First-principles data

compound & space group & case & functional & remark & result & observed \\
\hline
Ga$_2$AgSc$_3$ & No. 123 & - & DFT-r2SCAN & - & V/N 19.1 Å³ per atom & - \\
wurtzite CdO & P63mc & +4.5% biaxial strain in the (10-10) plane & vdW-DF3-opt2 & - & lowest zone-center optical phonon frequency (negative if imaginary) 48.43 cm⁻¹ & - \\
fcc Au & - & - & DFT-r2SCAN & - & density of states within about 0.2 eV of the Fermi energy 0.271 states/eV per atom; mean Fermi velocity ⟨v$_F$⟩ 14.22 10⁵ m/s; Hill-averaged shear modulus G$_H$ 18.75 GPa; polycrystalline Young's modulus (Hill) 54.06 GPa; elastic stiffness constant C$_{11}$ 169.8 GPa; elastic stiffness constant C$_{12}$ 147.5 GPa & shear modulus = 28.2 GPa (polycrystal), Young's modulus = 80 GPa (fcc, 298 K), C11 = 191 GPa (cubic, single crystal, 298 K, adiabatic), C12 = 162.98 GPa (single crystal, 296.5 K) \\
Co$_2$IrNb & No. 123 & (110) plane strained biaxially by -1.6% & HSEsol & - & calculated band gap 0.00 eV & - \\
Mo$_3$ZrCN$_3$ & No. 38 & - & DFT-PBEsol & - & enthalpy of formation -0.58 eV/atom & - \\
MoYGe & No. 129 & - & HISS & - & calculated band gap 0.00 eV & - \\
Cu$_3$Ti & No. 221 & - & DFT (LDA) & - & density of states within about 0.2 eV of the Fermi energy 1.605 states/eV per atom; mean Fermi velocity ⟨v$_F$⟩ 2.045 10⁵ m/s; largest on-site spin moment 0.038 μB & - \\
ZnMgSe$_2$ & No. 156 & pressure: 1.5 GPa & DFT-PBEsol & without LO-TO splitting & highest Γ-point phonon frequency 303 cm⁻¹ & - \\
V$_2$BiYO$_8$ & No. 119 & - & DFT-r2SCAN & - & V/N 13.9 Å³ per atom & - \\
B$_2$AsSb & No. 160 & - & PBEsol on HSE06 bands + spin-orbit coupling & doubtful & directionally averaged hole mobility at room temperature 3576 cm²/(V s); 300 K hole mobility along the crystallographic c axis 1385 cm²/(V s); μ$_p$ normal to the strained plane at room temperature 1385 cm²/(V s) & - \\
AgSr$_2$LiO$_4$ & No. 123 & - & DFT-PBEsol & - & m$_e$* 1.06 m₀ & - \\
Mg$_3$Te$_2$S & No. 9 & - & DFT-r2SCAN & - & minimum first-shell coordination distance d$_{min}$ of Te 2.776 angstrom; longest Te–neighbour distance in the first coordination sphere 2.810 angstrom & - \\
TiAl3 & P63/mmc & - & PET-OMat-S (machine-learned potential) & - & V/N 15.9 Å³ per atom & - \\
PbNa$_2$OTe & No. 123 & - & DFT-r2SCAN & - & m$_e$* 0.12 m₀ & - \\
Ca2SiTe4 & I-42m & - & PET-MAD-S 1.6 (machine-learned potential) & doubtful: the cell is unstable against strain in DFT & elastic stiffness constant C$_{11}$ 27.33 GPa; elastic stiffness constant C$_{12}$ 11.11 GPa; elastic stiffness constant C$_{13}$ 10.18 GPa; elastic stiffness constant C$_{33}$ 12.22 GPa; elastic stiffness constant C$_{44}$ -0.01 GPa & - \\
CoMo$_2$Ti & No. 44 & - & DFT-HSE06 & - & enthalpy of formation -0.06 eV/atom & - \\